Simulation summary

O_i in low-density a-InGaZnO4 (ρ = 4.75 g/cm³), at a site where it rests at charge 0 as a peroxide ion, with O bonded to Ga at 1.86 Å, and O bonded to Zn at 1.97 Å, In at 2.14 Å | HSE06 (relaxed in HSE06) (remark: a learned potential made the glass; not checked against measurements, and a related check on crystals missed; one site in one model) | effective Hubbard correlation energy U of the defect: -0.71 eV